With PBE+D3(BJ), we obtain for SnSSe in P2/m (uniaxially strained by +3% along [001], zero transverse strain) a mean nearest-neighbor separation of 2.652 Å, a minimum distance from S to its nearest neighbors of 2.614 Å and a maximum first-shell S–neighbour separation r_max of 2.646 Å.